Computed values

The removal of one surface atom as AlF3(g) on hydroxylated α-Al2O3(0001), with 15.3 bridging OH per nm², after adsorbing 2.9 HF per nm² (1.37 nm² cell) was studied in RPBE//r2SCAN+rVV10 (remark: not checked against measurements; a rebuilt layer, which a real surface needn't reach; an upper bound), where its E_removal (easiest site found, any ligands from the surface) equals 5.06 eV.
Substitutional arsenic on the magnesium site (AsMg) in MgAl2O4 spinel was studied in DD-RSH-CAM (remark: the host's gap may be too wide), where its (3+/+) level relative to the valence band maximum equals 4.75 eV, its (3+/+) level's depth below the conduction band minimum equals 4.49 eV, its (+/0) level relative to the valence band maximum equals 5.83 eV, its (+/0) level's depth below the conduction band minimum equals 3.40 eV, its (0/-) level relative to the valence band maximum equals 6.89 eV and its (0/-) level's depth below the conduction band minimum equals 2.35 eV.
Within PBE0-D3(BJ)//ωB97X-D3(BJ), the gas-phase dissociative electron attachment e⁻ + PH2(OiPr) → PH2 + OiPr⁻ (remark: not checked against measurements) is found to have a thermochemical threshold Eth(0 K) of 1.60 eV.
the reaction TiBr4(g) + Si2Cl6(g) + 5 H2(g) → TiSi2(s) + 4 HBr(g) + 6 HCl(g) was studied in ωB97M-V with measured sublimation enthalpies and rev-vdW-DF2's formation energy of the solid (remark: this method missed its lab check), where its 298 K reaction enthalpy equals 6.29 eV.
Within r2SCAN, the N_O defect in a-In-Ga-Zn-O with a cation ratio of In:Ga:Zn = 3:1:1 (charge +1, as N bonded to an O, with O bonded to In at 2.27 Å, In at 2.28 Å, In at 2.29 Å, and N bonded to Zn at 2.01 Å, Zn at 2.12 Å, In at 2.12 Å) (remark: a learned potential made the glass) is found to have a r(O–N) of 1.548 Å, a maximum harmonic wavenumber ν̃_max of the defect atoms, host held fixed of 705 1/cm, a Bader charge on that O atom of -0.92 e and a Bader charge on that N atom of -0.85 e.
Within r2SCAN+rVV10 on rev-vdW-DF2 geometries, lone strontium atom on a free-standing one-layer 1H-TaS2 membrane with one missing S atom in the top face (remark: not checked against measurements; noisy, as this method makes the sheet falsely magnetic) is found to have a penetration barrier from above, relative to the landing site of 5.87 eV and a permeation barrier through the sheet from the lower side, relative to the adsorption site where the atom lands of 5.86 eV.
Within PBEsol + Boltzmann transport with a constant mean free path, Hf2CoP (P21/m) (r2SCAN structure, axes b < a < c) (remark: not checked against measurements) is found to have a transverse Lorentz-force magnetoresistance Δρ/ρ (mean over three axes, B × MFP = 100 T nm) of 0.91 %, a transverse Lorentz-force magnetoresistance Δρ/ρ (mean over three axes, B × MFP = 1000 T nm) of 25 %, a longitudinal Lorentz-force magnetoresistance Δρ/ρ0 (three-axis mean, B × mean free path = 100 T nm) of 0.44 % and a longitudinal Lorentz-force magnetoresistance Δρ/ρ0 (three-axis mean, B × mean free path = 1000 T nm) of 11 %.
Within r2SCAN + a Boltzmann size-effect model, β-WB ((001) top surface, current along [100], single crystal with fully diffuse surfaces) (remark: not checked against measurements; its bulk resistivity comes from a calculation that missed its lab check) is found to have a resistivity of a 5 nm wide square wire at 295 K of 37.5 μΩ-cm, a resistivity of a 10 nm wide square wire at 295 K of 26.9 μΩ-cm and a resistivity of a 20 nm wide square wire at 295 K of 21.5 μΩ-cm.
Within PBEsol, RP Ca2TiO4 ((001) film at +2% biaxial strain, space group P42/ncm, the ideal Ruddlesden-Popper cell's axes a ≤ b) (remark: the same calculation in PBEsol on the r2SCAN+rVV10 structure missed its lab check) is found to have a clamped-ion permittivity ε∞,a of 5.12, a high-frequency dielectric constant along b of 5.12 and an ε∞ along c of 4.78.
NaMo6Se8 (R-3) (r2SCAN structure) was studied in LAK, where its G/A (ballistic) across (0001) equals 0.130 ×10¹⁵ S/m², its G/A (ballistic) across (10-10) equals 0.169 ×10¹⁵ S/m², its G/A (ballistic) across (11-20) equals 0.164 ×10¹⁵ S/m² and its G/A (ballistic) across (10-11) equals 0.146 ×10¹⁵ S/m².
Within r2SCAN+rVV10, acetic acid adsorbed on amorphous SiO2 with 4.1 Si-CH3 per nm² (coverage 0.69 per nm², intact) (remark: one small patch, and a learned potential made the glass; at best metastable, as a reacted form is lower in r2SCAN+rVV10) is found to have a Bader charge on the adsorbate (net, positive for electron loss) of -0.01 e and a change in vacuum level on adsorption of -0.04 eV.
gaseous ReF3 (name: rhenium trifluoride) was studied in ωB97M-V//ωB97X-D3(BJ), where its Re 5d AO contribution to the ionized MO (vertical ionization) equals 67 %, its Re 6s AO contribution to the ionized MO (vertical ionization) equals 31 % and its RMS radius of the orbital vacated by vertical ionization equals 1.4 Å.
Within ωB97M(2)//PBE0-D3(BJ), the gas-phase reaction Co(iPr-amd)2 + H2 → CoH(iPr-amd) + HiPr-amd (iPr-amd: N,N'-diisopropylacetamidinato) (remark: not checked against measurements) is found to have a heat of reaction at 298 K (ΔH, negative if exothermic) of 146.8 kJ/mol.
Within r2SCAN, O vacancy near the amorphous Al2O3/amorphous SiO2 interface (2.1 Å into the amorphous Al2O3 from interface 1, at a site bonded to 3 Al) (remark: one site in one model; an unsure charge correction; a lower structure may be missing; the same calculation in HSE06 missed its lab check) is found to have a defect effective U parameter centered on charge state +1 of -0.91 eV.
Within PBEsol on r2SCAN geometries, Li on W's site in amorphous W2N (mean over sites) (remark: not checked against measurements; a learned potential made the glass; sites were chosen for an easy hop of the host's atom) is found to have an Em into a neighbouring V_W of 0.36 eV.
The reaction Zr(NMe2)4 → Zr(NMe2)3* + NMe2* (with further changes of bonds; Zr(NMe2)4 = tetrakis(dimethylamido)zirconium) on Cu2O(100) with 5.6×10¹⁴ cm⁻² bridging OH (copper native oxide model) (1.43 nm² cell, gas at 10 Pa) was studied in transition-state theory on optB88-vdW//r2SCAN+rVV10 (remark: r2SCAN+rVV10 missed its lab check on sticking probabilities; crowded by its periodic images; includes a rearrangement of the surface; the saddle may be that of another motion; with estimated vibrations), where its decadic logarithm of the rate coefficient in s⁻¹ for reaction out of the adsorbed state at 250 °C equals 6.9.
Within r2SCAN+rVV10, the reaction Ge2H6(g) → GeH3* + GeH3* (dissociative adsorption; GeH3 goes to the Ge adatom and GeH3 to the Ge rest atom) at an adatom and the nearest rest atom (bare Ge and bare Ge) on clean Ge(111)-2×2 with adatoms (1.66 nm² cell) (remark: not checked against measurements) is found to have a binding energy before reaction (negative if bound) of -0.38 eV and a reaction energy ΔE, separated reactants → product of -1.34 eV.
Within HSE06, the N_O defect in a-In-Ga-Zn-O with a cation ratio of In:Ga:Zn = 1:3:2 (at an O site originally bonded to Ga at 1.86 Å, Ga at 1.87 Å, Ga at 2.19 Å, In at 2.30 Å, Fermi level at the conduction band minimum, against ½N2 and ½O2) (remark: a learned potential made the glass; not checked against measurements, and a related check on crystals missed; one site in one model) is found to have a formation energy in charge state -1 of 3.56 eV.
Within r2SCAN+rVV10, an O atom (bonded to C, and to Si of the surface; O-C 1.20 Å, O-surface Si 1.95 Å) of intact adsorbed W(CO)6 on bare Si(100), with buckled dimers (p(2×2)) (coverage 0.85 per nm²) (remark: at best metastable, as a reacted form is lower) is found to have a z coordinate relative to the highest non-hydrogen atom of the slab without adsorbate of 1.3 Å.
Substitutional iron on the titanium site (FeTi) in rutile (TiO2) (charge -2, spin 2, about D2h symmetry, nucleus: Fe with 6 O at 2.04 to 2.10 Å, part of the defect and with the most spin) was studied in DD-PBE0 on HSE06 geometries, where its net unpaired spin inside the atomic Voronoi polyhedron equals 3.658 electrons.
Within r2SCAN, Al-site S at the [1-10] symmetric tilt Σ3 (112) grain boundary in CsCl-type NiAl (substituting on the most open Al site, one solute atom per 0.80 nm²) (remark: not checked against measurements) is found to have an E_seg vs. substitutional solute in bulk NiAl (E_seg < 0: segregation favored) of -0.38 eV.
gaseous PF2Br (name: bromodifluorophosphine) was studied in CCSD(T)//ωB97X-D3(BJ) (remark: not checked against measurements), where its adiabatic ionisation energy equals 10.40 eV, its electron affinity E(optimized neutral) − E(optimized anion) equals 0.88 eV and its anion VDE equals 3.56 eV.
Oxygen in an interstitial position (O_i) in GaAs (charge -2, no free-carrier scattering) was studied in PBEsol (partly with r2SCAN force constants) + T-matrix and Boltzmann transport (remark: the same calculation in r2SCAN missed its lab check on dopants that give free carriers; the defect's scattering is probably a little low), where its defect concentration at which κ_latt(300 K) is 10% below its defect-free value equals 9.3e+18 cm^-3 and its defect concentration at which κ_latt(300 K) is 50% below its defect-free value equals 1.4e+20 cm^-3.
Within r2SCAN-D4//ωB97X-D3(BJ), the gas-phase reaction TaBr5 + HI → TaBr4I + HBr (remark: the same calculation in ωB97M-V missed its lab check on transition metals' reaction enthalpies) is found to have a heat of reaction ΔH at 298 K of 12.8 kJ/mol.